First-principles data

With r²SCAN+rVV10, we obtain for a shorted capacitor of polar (Pca21) Hf0.5Zr0.5O2 (111) between Ir(111) electrodes (6 cation planes thick, ordered alloy, fcc Ir strained to fit the film, abrupt single-domain model, polarization counted from cubic fluorite, with 1/2 F added for each outermost cation at its top interface, polarized away from the top interface) (remark: not checked against measurements) a Φ_n(top interface) − Φ_n(stoichiometric top interface) of 0.21 eV.

With LDA on r²SCAN+rVV10 geometries, we obtain for a shorted capacitor of polar (Pca21) Hf0.5Zr0.5O2 (001) between Ti-ended TiN(111) electrodes (8 cation planes thick, ordered alloy, rock-salt TiN strained to fit the film, abrupt single-domain model, polarization counted from cubic fluorite, with Ti in place of all the outermost cations at its top interface, polarized toward the top interface) (remark: not checked against measurements; sensitive to spin; electrons in the film probably pin an interface's barrier; the film became distorted at an interface; the reference film became distorted at an interface) a Φ_n(top interface) − Φ_n(stoichiometric top interface) of 0.29 eV.

Calculations on a short-circuited Ru(0001)/wurtzite Al0.67Sc0.33N(0001)/Ru(0001) capacitor (8 cation planes thick, ordered alloy with zigzag chains of the rarer cation, hcp Ru strained to fit the film, abrupt single-domain model, with 1/3 N added for each outermost cation at its top interface, polarized away from the top interface) with LDA on r²SCAN+rVV10 geometries (remark: not checked against measurements) yield a Φ_n(top interface) − Φ_n(stoichiometric top interface) of 0.49 eV.